First-principles data

Compound  Case  Functional  Remark  Result
H_i near the interface of Al0.25Ga0.75As grown pseudomorphically on GaAs(001)  distance from interface 2 7.0 Å into GaAs, charge +1 structure bonded to 1 As + 1 Ga, charge -1 structure bonded to 1 Ga  r2SCAN meta-GGA  one site in one model; one charge is only metastable; the same calculation in HSE06 missed its lab check  +1/0 CTL relative to the GaAs VBM 0.96 eV
Ga substituting for As near the interface of HfO2 on GaAs(110)  distance into GaAs from interface 1 of 5.2 Å, interface 1 being the upper (110) face of GaAs against HfO2, neighbours 4 Ga  r2SCAN meta-GGA  one site in one model; the same calculation in HSE06 missed its lab check  0/-1 CTL relative to the GaAs VBM 0.16 eV; -1/-2 CTL relative to the GaAs VBM 0.43 eV
near-interface V_As in a pseudomorphic In0.5Ga0.5P/GaAs(001) heterostructure  7.7-Å depth into GaAs relative to interface 1, bonded to 4 Ga atoms  r2SCAN meta-GGA  one site in one model; the defect moves or rebonds away from this site; not converged with the cell's size; the same calculation in HSE06 missed its lab check  -1/-3 CTL relative to the GaAs VBM 0.63 eV
an As vacancy with added 2 H near the interface of Al2O3 on Ga-terminated GaAs(001)  1.7 Å into the GaAs from interface 1, the upper cation-terminated (001) face of GaAs against Al2O3  r2SCAN meta-GGA  one site in one model; a metastable level in HSE06; the passivant doesn't stay bonded at the defect; the defect moves or rebonds away from this site; includes a wider rearrangement of the stack; its depth differs with its charge; the same calculation in HSE06 missed its lab check  +3/+2 CTL relative to the GaAs VBM 0.17 eV